| formula | symmetry | method | computed min. direct gap [eV] | experimental value |
|---|---|---|---|---|
| LiCuO2 | C2/m, no. 12 | HSE06 | 2.81 | - |
| potassium fluoride | P6_3/mmc, no. 194 | HSE06 | 8.02 | KF (NaCl structure, Fm-3m): band gap = 11.0 eV (approximate value) |
| LuSbS3 | Pnma, no. 62 | HSE06 | 1.91 | - |
| Li3Mg2ZnAs3 | I-4m2 | r2SCAN | 1.80 | - |